DFT results

Compound & Symmetry & Case & experiment & Theory & Theoretical band gap E$_{g}$ [eV] \\
\hline
Pb$_{2}$MgSn$_{2}$Se$_{5}$ & R-3m & - & - & HSE06 & 0.3 \\
In4GaAsSb4 & Imm2 & +1.6% biaxial strain in the (001) plane & - & BLYP+D3(BJ) & 0.0 \\
Ta2TiNb12 & I4/m & -0.75% uniaxial strain along [001] & - & PBEsol & 0.0 \\
Ti8CoZn3 & P4/mmm & +4.5% shear strain between [110] and [001] & - & BEEF-vdW & 0.0 \\
Ga5H9 & I4mm & at 1 GPa & - & GW (G₀W₀@PBEsol) & 3.7 \\
LiAg3Cd2Ge2S4Se4 & C2 & - & - & SCAN0 & 2.2 \\
HfMoZr4N6 & Pm & - & - & optB88-vdW & 0.0 \\
Sr4AuZn3 & Pmm2 & -1% biaxial strain in the (001) plane & - & vdW-DF-C09 & 0.0 \\
Zn$_{4}$P$_{6}$N$_{12}$O & I-43m & - & - & PBEsol & 3.0 \\
Mg$_{3}$Lu$_{4}$Al & P4/mmm & - & - & HSE06 & 0.0 \\
GaN & P63/mmc & - & GaN (adamantine): band gap 3.4 eV (300 K) & GW (G₀W₀@PBE) & 2.5 \\
WAlO$_{4}$ & Cmmm & -0.75% (001) biaxial strain & - & HSE06 & 0.0 \\